{"compound": "the reaction Mo(NH)* → Mo* + NH* on Mo/N-terminated β-Mo2N(001)", "method": "harmonic transition-state theory on rev-vdW-DF2", "remark": "this method missed its lab check on barriers; the program warned about an electronic state; the saddle has no imaginary mode on a rigid slab; the barrier may be too low, as DFT didn't follow the whole path", "log10 kf(200 °C) in s⁻¹": 2.5, "log10 kf(300 °C) in s⁻¹": 4.2, "log10 kf(400 °C) in s⁻¹": 5.3}
{"compound": "dissociation of adsorbed CH3CH(CH3)OH into adsorbed CH3CH(CH3)O and H on Ru(0001)", "method": "harmonic transition-state theory on optB88-vdW//rev-vdW-DF2", "remark": "the same calculation in rev-vdW-DF2 missed its lab check on barriers", "log10 kf(200 °C) in s⁻¹": 7.1, "log10 kf(300 °C) in s⁻¹": 8.1, "log10 kf(400 °C) in s⁻¹": 8.8, "log10 of the reverse rate constant in s⁻¹ at 300 °C, per site at unit coverages": 1.2, "log10 of the reaction probability per incident gas molecule at 300 °C": -0.5}
{"compound": "Al–I bond cleavage AlI* → Al* + I* on the Al/Rh-terminated (110) face of RhAl", "method": "harmonic transition-state theory on optB88-vdW//rev-vdW-DF2", "remark": "the same calculation in rev-vdW-DF2 missed its lab check on barriers", "log10 kf(200 °C) in s⁻¹": 7.3, "log10 kf(300 °C) in s⁻¹": 8.2, "log10 kf(400 °C) in s⁻¹": 8.8, "log10 of the reverse rate constant in s⁻¹ at 300 °C, per site at unit coverages": 9.0, "log10 of the reaction probability per incident gas molecule at 300 °C": 0.0}
{"compound": "CHCHCHC* → CHCHC* + CH* on Si-terminated Mo3Si(110)", "method": "harmonic transition-state theory on RPBE//rev-vdW-DF2", "log10 kf(200 °C) in s⁻¹": -1.4, "log10 kf(300 °C) in s⁻¹": 1.1, "log10 kf(400 °C) in s⁻¹": 2.9, "log10 of the reverse rate constant in s⁻¹ at 300 °C, per site at unit coverages": 1.6}